First-principles data

PBEsol on r2SCAN geometries gives an extra Co atom in hydrogenated amorphous silicon carbonitride (SiCN:H) with 21% H (charge +1, Fermi level at mid-gap, mean over cells' lowest sites) (remark: not checked against measurements; the glass is a bond-switching model; the guest binds to a flaw of the glass in some cells; the glass settled further in some cells; this method may prefer other sites) an incorporation energy with respect to bulk Co of 1.13 eV and an E_sol (ref. free Co atom) of -4.69 eV.
PBEsol on r2SCAN geometries predicts that Pt_C in C2SiTi3 in P6_3/mmc (remark: not checked against measurements) has a dissolution energy of Pt with bulk Pt and diamond as reference states of 4.46 eV.
r2SCAN gives P at a vacancy trap on the Ni sublattice of intermetallic Ni3Al in Pm-3m (P coordinated by 8 Ni and 4 Al, vacancy formation energy included, P from PH3 releasing H2, removed Ni referenced to elemental Ni) (remark: not checked against measurements; run without spin, though r2SCAN would give the crystal moments) a solution energy E_sol excluding zero-point energy of -1.07 eV and a zero-point-corrected energy of solution ΔE_sol of -1.27 eV.
DD-PBE0 on r2SCAN geometries gives an Ni atom dissolved interstitially in amorphous GeO2 (q = +1 e, Fermi level in mid-gap, arithmetic mean over the global-minimum sites of the cells) (remark: not checked against measurements; a learned potential made the glass) an E_sol (ref. free Ni atom) of -3.68 eV.
PBEsol on r2SCAN geometries gives Rh on Ti's site in TiAl3 in I4/mmm (remark: not checked against measurements) a Rh impurity formation energy, referenced to bulk Rh and bulk Ti of -0.08 eV.
optB86b-vdW on r2SCAN geometries predicts that Nb_Al in Ti2AlN (titanium aluminum nitride) in P6_3/mmc (remark: not checked against measurements) has a Nb impurity formation energy, referenced to bulk Nb and bulk Al of 1.28 eV.
RPBE on r2SCAN geometries predicts that Os_Ir in IrSi (iridium silicide) in Pnma (remark: not checked against measurements) has an Os impurity formation energy, referenced to bulk Os and bulk Ir of 0.93 eV.
r2SCAN predicts that I_i in Al in Fm-3m (ground-state configuration, I kicks out Al and occupies its site, 13 Al neighbours, host Al off lattice sites, μ_I from I2(g)) (remark: not checked against measurements; the small cell strains the interstitial, raising its energy) has a solution energy E_sol excluding zero-point energy of 6.55 eV and a zero-point-corrected energy of solution ΔE_sol of 6.57 eV.
r2SCAN+rVV10 on rescaled r2SCAN geometries gives Br_i in CoSi (cobalt silicide) in P2_13 (ground-state site, Br next to 3 Co and 3 Si, Co displaced from lattice positions, reference Br2(g)) (remark: not checked against measurements; the small cell strains the interstitial, raising its energy) a solution energy E_sol excluding zero-point energy of 11.04 eV and an E_sol incl. r2SCAN ZPE of 11.07 eV.
PBEsol on r2SCAN geometries gives an Hf atom dissolved interstitially in amorphous NbN (relaxation started from the biggest holes in the network, averaged over sites) (remark: not checked against measurements; a learned potential made the glass) an incorporation energy with respect to bulk Hf of -1.80 eV.
PBEsol on rescaled r2SCAN geometries predicts that interstitial I in TaC in Fm-3m (most stable site, I takes a site of C and pushes that atom out, I next to 6 Ta and 12 C, host C displaced off the lattice sites, I taken from I2 gas) (remark: not checked against measurements; the small cell strains the interstitial, raising its energy) has a solution energy E_sol excluding zero-point energy of 13.79 eV and an E_sol incl. r2SCAN ZPE of 13.82 eV.
optB86b-vdW on r2SCAN geometries gives Ta_Ni in intermetallic Ni2Al3 in P-3m1 (chemical-potential range limited by precipitation of the pure elements or by vacancies forming spontaneously, without other compounds as competing phases) (remark: not checked against measurements; may not be converged with the cell's size) a heat of solution of bulk tantalum at the Ni-rich limit of 3.93 eV and a heat of solution of bulk tantalum at the Al-rich limit of 2.38 eV.
PBEsol on r2SCAN geometries gives Mn replacing C in ditungsten carbide in P-31m (lowest-energy inequivalent site, rich limits bounded by the elemental phases or spontaneous vacancy formation, competing compounds not considered) (remark: not checked against measurements) a heat of solution of bulk manganese at the W-rich limit of 3.46 eV and a heat of solution of bulk manganese at the C-rich limit of 3.67 eV.
RPBE on rescaled r2SCAN geometries predicts that interstitial Ar in Ti in P63/mmc (most stable site, Ar next to 6 Ti, Ar taken from Ar gas) (remark: not checked against measurements) has a solution energy E_sol excluding zero-point energy of 6.63 eV and an E_sol incl. r2SCAN ZPE of 6.68 eV.
DD-PBE0 on r2SCAN geometries predicts that an interstitial Ge atom in organosilicate glass (SiCOH) with one methyl per three Si atoms (q = +2 e, Fermi level in mid-gap, arithmetic mean over the global-minimum sites of the cells) (remark: not checked against measurements; the glass is a bond-switching model) has an E_sol (ref. free Ge atom) of -0.05 eV.
r2SCAN gives Ag_Nb in intermetallic NbAl3 in I4/mmm (remark: not checked against measurements) an Ag impurity formation energy, referenced to bulk Ag and bulk Nb of 2.78 eV.